Calculated properties

At the harmonic transition-state theory on rev-vdW-DF2 level, the surface reaction NH2(a) → NH(a) + H(a) on Ru(0001) at a pre-existing NH coverage of 9.8 nm⁻² (1.02 nm² cell) (remark: this method missed its lab check on clean surfaces' barriers; the barrier may be too high, as the path starts above the reactants' lowest state) shows a log10 k_b (s⁻¹ per site, unit coverages) at 300 °C of 4.2.